Calculated properties

We ran rev-vdW-DF2 on rhombohedral NiCu₅ intermetallic [R3̄m] (remark: doubtful: it includes the strain energy of another functional's geometry) and found that its formation energy is 0.4 eV per atom. When rhombohedral ordered InP₀.₇₅As₀.₂₅ [R3̄m] is calculated with SevenNet-0 (machine-learned potential), the formation energy is -0.1 eV per atom. We ran WC on Au2Sn [P63/mmc] (remark: doubtful: it includes the strain energy of another functional's geometry) and found that its formation energy is 0.0 eV per atom. We ran SevenNet-l3i5 (machine-learned potential) on tetragonal MnFe₂Sn intermetallic [P4/mmm] (remark: doubtful: it relaxed to a cell whose proportions differ from the given one's by over 8%) and found that its formation energy is 0.1 eV per atom. When hexagonal yttrium thallium arsenide (Y₂TlAs₃) [P6̄m2] is calculated with PBE (remark: doubtful: it includes the strain energy of another functional's geometry), the formation energy is -0.7 eV per atom. When WAs [I41md] is calculated with MACE-MPA-0 (machine-learned potential), the formation energy is 0.2 eV per atom. When tetragonal lead zirconate titanate 50/50 [P4/mmm] is calculated with rSCAN (remark: doubtful: it includes the strain energy of another functional's geometry), the formation energy is -2.6 eV per atom. We ran PET-OMAD-S (machine-learned potential) on orthorhombic rubidium palladium selenide (Rb₂Pd₃Se₄) [Fddd] and found that its formation energy is -0.7 eV per atom. We ran LDA on Pb2SnTiS6 [Fm-3m] (remark: doubtful: it includes the strain energy of another functional's geometry) and found that its formation energy is -0.5 eV per atom. We ran PBE on tetragonal lanthanum nickel germanide (LaNi₂Ge₂) [I4/mmm] and found that its formation energy is -0.6 eV per atom. We ran PBE+D3(BJ) on hexagonal Mo1 S2 Te2 W1 [P6̄m2] and found that its formation energy is -0.6 eV per atom. When orthorhombic Ag8 Na2 Se3 Te3 [Pmm2] is calculated with MACE-MPA-0 (machine-learned potential), the formation energy is -0.3 eV per atom. We ran PBE on rhombohedral zirconium ruthenium nitride (ZrRuN₂) [R3̄m] and found that its formation energy is -0.8 eV per atom. We ran rSCAN on monoclinic lead zirconium tin selenide (Pb₂ZrSnSe₆) [Cm] and found that its formation energy is -0.7 eV per atom. When Ga2Te5 [I4/m] is calculated with AM05, the formation energy is -0.2 eV per atom. When Fe4Pd [R-3m] is calculated with PBEsol (remark: doubtful: it includes the strain energy of another functional's geometry), the formation energy is 0.1 eV per atom. We ran PBE on trigonal titanium platinum selenide (TiPtSe₄) [P3̄m1] (remark: doubtful: it includes the strain energy of another functional's geometry) and found that its formation energy is -0.7 eV per atom. We ran vdW-DF-cx on orthorhombic ordered W₀.₇₅Mo₀.₂₅Se₂ [Pmm2] (remark: doubtful: it includes the strain energy of another functional's geometry) and found that its formation energy is -0.6 eV per atom. We ran PBEsol on rhombohedral lithium tantalum selenide (LiTaSe₃) [R3̄c] and found that its formation energy is -0.7 eV per atom. We ran PBE on trigonal lutetium indium gallium oxide (LuInGa₂O₆) [P3̄m1] (remark: doubtful: it includes the strain energy of another functional's geometry) and found that its formation energy is -2.1 eV per atom. We ran MACE-MPA-0+D3(BJ) (machine-learned potential) on TiSiO4 [I-4] and found that its formation energy is -3.0 eV per atom. When HgBeS2 [P63mc] is calculated with PET-OMAD-S (machine-learned potential), the formation energy is -0.5 eV per atom. When trigonal copper indium oxide [P3m1] is calculated with PBE, the formation energy is -0.9 eV per atom. We ran MACE-MPA-0 (machine-learned potential) on hexagonal titanium cobalt lead silicide (Ti₃Co₃PbSi₂) [P6̄2m] and found that its formation energy is -0.5 eV per atom.